DFT results

hydroxylated monoclinic HfO$_{2}$ ($\bar{1}$11) facet with 2.3 terminal OH and 2.3 μ-OH groups per nm², surface O atom (bonded to Hf, and to Zr of the adsorbate; accepting an H bond from O; level with the adsorbate-free surface's top heavy atom) beside the adsorbed product of the step O-H* + Zr(NMe2)4 → O-Zr(NMe2)3* + HNMe2, coverage = 0.76/nm2; PBEsol ΔSCF on r2SCAN+rVV10 geometries (remark: its lab check passed, but had no case like this; the product may have lower forms); O 1s binding energy (referenced to the vacuum level of the adsorbate-free surface, calibrated to one measured line): 535.08 eV; XPS chemical shift of O 1s from the substrate component: -0.27 eV
α-cristobalite SiO$_{2}$(101) slab with single (Q3) silanols at a coverage of 4.9 nm⁻², surface O atom (bonded to H and Si, and to Hf of the adsorbate; donating an H bond to O; level with the adsorbate-free surface's top heavy atom) beside the adsorbed product of the step O-H* + HfCl4 → O-HfCl3* + HCl, coverage = 0.61/nm2; r2SCAN ΔSCF on r2SCAN+rVV10 geometries (remark: its lab check passed, but had no case like this; the product may have lower forms); O 1s binding energy (referenced to the vacuum level of the adsorbate-free surface, calibrated to one measured line): 539.32 eV; XPS chemical shift of O 1s from the substrate component: 1.35 eV; initial-state term of ΔE$_{B}$(O 1s) relative to the substrate line: 1.25 eV; final-state component of the O 1s CLS (referenced to the substrate line): 0.10 eV
HfO2/SiO2 on Si(001) (model 2), mean line of the regular O atoms inside the amorphous SiO2 on the channel's lower face in a stack; r2SCAN ΔSCF on HSE06 geometries (remark: one small model of the interface; includes this model's interface dipole); B.E. of the O 1s photoelectron line w.r.t. E$_{v}$ of Si, after calibration to one measured line: 532.16 eV
p(2×2) asymmetric-dimer reconstruction of clean Si(100), O atom (bonded to C, and to Si of the surface) of intact adsorbed acetone, coverage = 0.85/nm2; PBEsol ΔSCF on r2SCAN+rVV10 geometries; O 1s binding energy (referenced to the vacuum level of the adsorbate-free surface, calibrated to one measured line): 536.02 eV
bare wurtzite ZnO(10$\bar{1}$0) surface, surface O atom (bonded to 3 Zn, and to Mo of the adsorbate; 0.1 Å above the adsorbate-free surface's top heavy atom; O-Zn 2.08 to 2.12 Å, O-adsorbate Mo 1.96 Å) beside the adsorbed product of the step MoO2Cl2 → MoO2Cl* + Cl*, coverage = 0.75/nm2; PBEsol ΔSCF on r2SCAN+rVV10 geometries (remark: its lab check passed, but had no case like this; the product may have lower forms); O 1s binding energy (referenced to the vacuum level of the adsorbate-free surface, calibrated to one measured line): 536.29 eV; XPS chemical shift of O 1s from the substrate component: 0.67 eV
TiN(111), with a full layer of O in the places of the next N, and H on one O in three, surface O atom (bonded to 3 Ti, and to Hf of the adsorbate; level with the adsorbate-free surface's top heavy atom; one of 3 alike) beside the adsorbed product of the step O-H* + HfCl4 → O-HfCl3* + HCl, coverage 1.08 per nm²; RPBE ΔSCF on r2SCAN+rVV10 geometries (remark: its lab check passed, but had no case like this; an idealized termination; the product may have lower forms); O 1s core-level binding energy relative to E$_{F}$ (calibrated against one experimental peak): 530.57 eV
hydroxyl-terminated α-Al$_{2}$O$_{3}$(0001) at a bridging OH coverage of 15.3 nm⁻², surface O atom (bonded to 2 Al, and to Mo of the adsorbate; accepting an H bond from O; 0.1 Å above the adsorbate-free surface's top heavy atom) beside the adsorbed product of the step O-H* + Mo(NtBu)2(NMe2)2 → O-Mo(NtBu)2(NMe2)* + HNMe2, coverage = 0.73/nm2; PBEsol ΔSCF on r2SCAN+rVV10 geometries (remark: its lab check passed, but had no case like this; the product may have lower forms); O 1s binding energy (referenced to the vacuum level of the adsorbate-free surface, calibrated to one measured line): 534.42 eV; XPS chemical shift of O 1s from the substrate component: 0.08 eV
m-HfO$_{2}$(010) with TiN(001) top and bottom electrodes, O atom (bonded to 3 Hf at 2.04 to 2.13 Å; 2.6 Å from the defect's centre; 4.3 Å into the monoclinic HfO2(010) from the electrode's outer plane) at F on O's site (2.1 Å into the monoclinic HfO2(010) from the electrode's outer plane) in a stack; PBEsol ΔSCF on r2SCAN geometries (remark: atoms' shifts narrowly missed their lab check; one small model of the interface; the stack has a lower, rebuilt form; includes a wider rearrangement of the stack; atoms move off their sites; the oxide's binding energies are probably too high); O 1s core-level binding energy referenced to E$_{F}$ and calibrated against one experimental peak: 531.50 eV
clean anatase TiO$_{2}$(101), O atom (bonded to Mo) of intact adsorbed MoO2Cl2, coverage = 0.86/nm2; HSE06 ΔSCF on r2SCAN+rVV10 geometries (remark: its lab check passed, but had no case like this; partly dissociated, with a bond stretched by over 18%); O 1s binding energy (referenced to the vacuum level of the adsorbate-free surface, calibrated to one measured line): 536.83 eV; XPS chemical shift of O 1s from the substrate component: 1.18 eV
amorphous Ta2O5 with 4.7 OH per nm², O atom (in Cl2HHfO; bonded to H and Hf; accepting an H bond from O) of the adsorbed product of the step O-HfCl3* + H2O → O-HfCl2(OH)* + HCl (earlier: HfCl4 binds at O-H and loses Cl as HCl), coverage 0.79 per nm²; r2SCAN ΔSCF on r2SCAN+rVV10 geometries (remark: its lab check passed, but had no case like this; one small patch, and a learned potential made the glass; the surface is metastable, as it has a lower form; the product may have lower forms); O 1s binding energy (referenced to the vacuum level of the adsorbate-free surface, calibrated to one measured line): 536.16 eV; XPS chemical shift of O 1s from the substrate component: 0.92 eV; initial-state term of ΔE$_{B}$(O 1s) relative to the substrate line: -0.40 eV; final-state component of the O 1s CLS (referenced to the substrate line): 1.32 eV
clean monoclinic ZrO$_{2}$($\bar{1}$11) surface, O atom (bonded to H and C, and to Zr of the surface) of intact adsorbed HCOOH, coverage = 0.75/nm2; HSE06 ΔSCF on r2SCAN+rVV10 geometries (remark: its lab check passed, but had no case like this; at best metastable, as a reacted form is lower); O 1s binding energy (referenced to the vacuum level of the adsorbate-free surface, calibrated to one measured line): 538.55 eV; XPS chemical shift of O 1s from the substrate component: 3.37 eV
TaN(001)/a-Al$_{2}$O$_{3}$/TaN(001) stack with 4.8 extra O atoms per nm², O atom (bonded to 3 Al at 1.81 to 1.82 Å; 3.7 Å into the amorphous Al2O3 from the electrode's outer plane) in a stack; r2SCAN ΔSCF (remark: atoms' shifts narrowly missed their lab check; one small model of the interface; the stack has a lower, rebuilt form; the oxide's binding energies are probably too high); O 1s core-level binding energy referenced to E$_{F}$ and calibrated against one experimental peak: 532.47 eV
bare a-InGaZnO$_{4}$, surface O atom (bonded to Ga, and to Ta of the adsorbate; 0.2 Å below the adsorbate-free surface's top heavy atom) beside intact adsorbed TaCl5, coverage = 0.86/nm2; HSE06 ΔSCF on r2SCAN+rVV10 geometries (remark: its lab check passed, but had no case like this; one small patch, and a learned potential made the glass; partly dissociated, with a bond stretched by over 18%; a bond of the surface opens); O 1s binding energy (referenced to the vacuum level of the adsorbate-free surface, calibrated to one measured line): 536.98 eV; XPS chemical shift of O 1s from the substrate component: 0.93 eV
β-Si3N4(0001) with 6.0 NH2 and 6.0 NH per nm², O atom (in C5MoO5; bonded to C; 5.4 Å above the adsorbate-free surface's top heavy atom) of the adsorbed product of the step Mo(CO)6 → Mo(CO)5* + CO, coverage 0.67 per nm²; PBEsol ΔSCF on r2SCAN+rVV10 geometries (remark: its lab check passed, but had no case like this; the product may have lower forms); O 1s binding energy (referenced to the vacuum level of the adsorbate-free surface, calibrated to one measured line): 536.67 eV
SiO$_{2}$ film on the Si(111) substrate, mean line of the regular O atoms inside the amorphous SiO2 in a stack; PBEsol ΔSCF on HSE06 geometries (remark: one small model of the interface); B.E. of the O 1s photoelectron line w.r.t. E$_{v}$ of Si, after calibration to one measured line: 532.66 eV
O(2×1)/Mo(110) with threefold-hollow adsorption at θ_O = 0.5, O atom (in C2F3O2; bonded to C, and to 3 Mo of the surface) of reacted CF3COOH (split into C2F3O2 (on Mo) and H (on Mo)), coverage = 0.89/nm2; PBEsol ΔSCF on r2SCAN+rVV10 geometries (remark: its lab check passed, but had no case like this; other products may be lower); O 1s core-level binding energy relative to E$_{F}$ (calibrated against one experimental peak): 532.46 eV
Ir(111)-(2×2) with 0.25 ML of O in fcc sites, O atom (in C5MoO5; bonded to C; O-C 1.15 Å; one of 2 alike) of reacted Mo(CO)6 (split into C5MoO5 (on Ir and O) and CO (on Ir)), coverage = 0.98/nm2; r2SCAN ΔSCF on r2SCAN+rVV10 geometries (remark: its lab check passed, but had no case like this; other products may be lower); O 1s core-level binding energy relative to E$_{F}$ (calibrated against one experimental peak): 531.79 eV
bare RuAl(110), O atom (bonded to C and Al, and to Al of the surface) of intact adsorbed AlMe2(OiPr), coverage 1.00 per nm²; r2SCAN ΔSCF on r2SCAN+rVV10 geometries (remark: its lab check passed, but had no case like this; at best metastable, as a reacted form is lower); O 1s core-level binding energy relative to E$_{F}$ (calibrated against one experimental peak): 531.53 eV